[DFT-PBE] orthorhombic NiGe [Pnma], (010) surface, 6.9 Å film: electron work function = 4.57 eV
[DFT-PBEsol] orthorhombic tantalum niobium carbide Ta₂NbC₃ [Immm], (001) surface, d_slab = 4.7 Å: electron work function = 4.27 eV
[DFT-PBE] InAlP2 [P-4m2], Ge substituting for Al, 1 in 8: unit-cell edge length a = 4.058 Å, cell parameter along the c axis = 5.742 Å, average bond length at the dopant site (4 nearest neighbors) = 2.481 Å, relative change in volume per atom = 0.915 %
[DFT-PBE] tetragonal strontium hydride bromide (SrHBr) [P4/nmm]: electron band mass = 0.56 mₑ
[DFT-PBEsol] cubic tin lead fluoride SnPb₃F₈ [Pm3̄m]: mean clamped-ion dielectric constant = 3.516, orientationally averaged refractive index in the long-wavelength limit = 1.875, birefringence Δn (n_e − n_o) = 0.000
[DFT-PBEsol] ZnCdSi2O6 [Cm]: formation energy = -2.05 eV atom⁻¹
[r2SCAN+D4] SrCu2O3 [Pmmn], (100) surface, 8.0 Å film: electron affinity χ = 4.16 eV
[DFT (r2SCAN)] SrCu5 [P6/mmm], neutral Sr vacancy, under +3% of biaxial strain in the (0001) plane, 36-atom cell, Sr-rich (remark: doubtful: it includes the strain energy of another functional's geometry): ΔE_f = 2.71 eV
[DFT-PBEsol] MnCoPdNi [Pmm2], (110) surface, 8.5 Å film: average nearest-neighbour interatomic distance = 2.440 Å, slab thickness d between the centres of the outermost atoms = 6.632 Å, min. internuclear distance = 2.384 Å
[DFT-PBE] cubic perovskite sodium metaniobate: calculated E_gap = 1.64 eV; vs measured: optical gap 3.29 eV (cubic, powder, polymerised gel synthesis, UV-visible absorption)
[DFT-PBEsol] Ga4P2AsSb [P3m1], Hg substituting for Ga (next to 1 As and 3 P), 25% Hg: calculated highest occupied to lowest unoccupied eigenvalue gap = 0.000 eV
[DFT-PBEsol] hexagonal LuLa intermetallic [P6̄m2], (112̄0) surface, d_slab = 10.6 Å: calculated E_gap = 0.00 eV
[DFT (r2SCAN)] B11 ZrAg [P4/nmm], (001) surface, 13.1 Å film (remark: doubtful: it includes the strain energy of another functional's geometry): γ_surf = 2.47 J/m²
[DFT (LDA)] orthorhombic titanium vanadium oxide TiVO₄ [Cmmm], (010) surface, d_slab = 12.9 Å: average DOS within approximately ±0.2 eV of the Fermi level = 0.394 states/eV per atom, spin polarisation in the vicinity of the Fermi level = 93.82 %, maximum spin magnetic moment on a single atom = 0.797 Bohr magnetons
[DFT (r2SCAN)] RbScO2 [P63/mmc], (11-20) surface, 4.9 Å film: calculated lowest direct bandgap = 2.300 eV
[HSEsol] tetradymite-type Bi₂Te₂Se, 2D sheet, 2-layer-thick film: electron affinity χ = 4.69 eV